Computed values

| crystal | space group | case | method | remark | ionization energy [eV] |
|---|---|---|---|---|---|
| HgTeSe$_{2}$ | #12 | two-dimensional crystal, 1L | HSE06+D3 | - | 5.92 |
| NiBi2F8 | - | neutral F vacancy (next to 1 Ni) in a sheet, 33-atom cell | LDA+U | doubtful | 5.49 |
| Pt$_{2}$SSe$_{3}$ | - | neutral S on the Pt site (next to 1 S and 5 Se) in a sheet, 24 atoms/cell | MS2 | doubtful | 5.41 |
| (010)-oriented MgCd$_{2}$SSe$_{2}$ surface | #36 | 10.9 Å thick film | HISS | - | 6.84 |
| (010)-oriented BiIn$_{3}$S$_{6}$ surface | #11 | 3.9 Å thick film | HISS+SOC | - | 7.16 |
| (11-20)-oriented Mg$_{2}$HgZnTe$_{4}$ surface | #156 | 11.2 Å thick film | hybrid DFT (HSE06) | - | 5.82 |
| (001)-oriented Sn$_{2}$GeSi surface | #11 | 14.0 Å film with H-terminated surfaces | r2SCAN+rVV10 | - | 4.59 |
| (11-20)-oriented SrCoSeO$_{6}$ surface | #149 | 4.9 Å thick film | r2SCAN+rVV10 | - | 7.05 |
| (010)-oriented GaAlTe$_{3}$ surface | #9 | 6.3 Å thick film | DFT (r2SCAN) | - | 5.30 |
| (100)-oriented CdHg$_{2}$SSe$_{2}$ surface | #36 | 19.2 Å thick film | HISS | - | 6.38 |
| (11-20)-oriented TlMnSbI$_{6}$ surface | #149 | 15.0 Å thick film | DFT (r2SCAN) | - | 6.21 |
| (010)-oriented Cs$_{2}$PdSb$_{2}$ surface | #63 | 15.1 Å thick film | hybrid DFT (HSE06) | - | 2.56 |
| (11-20)-oriented GaAl$_{4}$N$_{2}$As$_{3}$ surface | #160 | 3.7 Å thick film | DFT (PBEsol) | doubtful: the cells may differ in a second way, such as a distortion that only some of them made, so their differences needn't come from the stated change | 5.46 |
| HfSSe | #12 | two-dimensional crystal, 1L | rVV10 | - | 5.91 |
| (010)-oriented HgZn$_{2}$S$_{3}$ surface | #43 | 17.6 Å thick film | DFT (PBEsol) | - | 5.86 |
| lithium orthoniobate (Li$_{3}$NbO$_{4}$) | #139 | (100) surface plane, 8.2 Å thick film | r2SCAN+D3(BJ) | - | 6.35 |
| (110)-oriented In$_{2}$SnSe surface | #122 | 9.0 Å thick film | hybrid DFT (HSE06) | - | 4.81 |
| thiodithiazyl dichloride (N$_{2}$S$_{3}$Cl$_{2}$) | #4 | two-dimensional crystal, number of layers: 3 | HSE06+D3 | doubtful | 6.44 |
| lead hexafluorozirconate (PbZrF$_{6}$) | - | film with its surfaces parallel to the (110) planes, ca. 9 Å thick | DFT (LDA) | - | 8.64 |
| (100)-oriented Mg$_{2}$CdZn$_{2}$Se$_{5}$ surface | #119 | 4.1 Å thick film | HISS | - | 6.73 |
| ZrTiI$_{4}$ | #8 | two-dimensional crystal, number of layers: 2 | TM | doubtful | 4.06 |
| RbCrVCl6 | - | (11-20) film, about 9 Å thick, with Br for the outermost Cl | DFT (r2SCAN) | - | 5.49 |
| Mo$_{3}$S$_{2}$Se$_{4}$ | - | neutral S monovacancy (site 1 of 2) in a sheet, 27 atoms/cell | DFT (LDA) | doubtful | 5.10 |
| Pb$_{2}$CdI$_{6}$ | #162 | two-dimensional crystal, 1L | TASK | - | 6.71 |
| Sr$_{2}$NiO$_{3}$Cl | - | film with its surfaces parallel to the (100) planes, approximately 8 Å thick, with V on the outermost Ni sites | HSE12 | - | 5.30 |
| CaPb2Br6 | - | sheet | DFT (PBEsol) | - | 6.93 |
| Si2GeSn | P2/m | (100) surface, 6.7 Å film, hydrogen-capped | HISS+SOC | - | 4.80 |
| Hf$_{3}$ZrS$_{8}$ | #166 | two-dimensional crystal, 1L | rev-vdW-DF2 | - | 6.53 |
| zirconium pyrophosphate (ZrP$_{2}$O$_{7}$) | #58 | (001) surface plane, 8.2 Å thick film | HSE03 | - | 8.22 |
| CoAsTe | P213 | (001) surface, 11.8 Å film | HISS | - | 5.49 |
| (110)-oriented Tl$_{2}$ReCl$_{2}$Br$_{4}$ surface | #12 | 23.0 Å thick film | hybrid DFT (HSE06) | not the ground state | 6.67 |
| (11-20)-oriented SrMg$_{2}$As$_{2}$ surface | #164 | 13.2 Å thick film | hybrid DFT (HSE06) | - | 4.63 |